Computed values

When niobium disulfide in P63/mmc, #194 (uniaxial strain ε = -3% along [11-20]) is calculated with OFR2, the density of states within about 0.4 eV of the Fermi level is 0.575 states/eV per atom.